Simulation summary

alpha-GaN, complex of In incorporated on the Ga sublattice and Cd incorporated on the Ga sublattice, charge 0, spin 1/2, about Cs symmetry, nucleus: N with 3 Ga at 1.94 to 1.95 Å and 1 Cd at 2.25 Å, with the most spin by r²SCAN on HSE06 geometries => quadrupole coupling eQVzz/h of ¹⁴N 1.91 MHz, net spin on the atom (in its Voronoi cell) 0.367 electrons
w-AlN, complex of Zr incorporated on the Al sublattice and B incorporated on the Al sublattice, charge -1, spin 1, about Cs symmetry, nucleus: N with 1 B at 1.45 Å, 2 Al at 1.91 Å and 1 Zr at 2.13 Å, 2.13 Å from the atom with the most spin by r²SCAN on HSE06 geometries (remark: sensitive to the k-mesh; the sign means little, as η is near 1) => quadrupole coupling eQVzz/h of ¹⁴N -0.65 MHz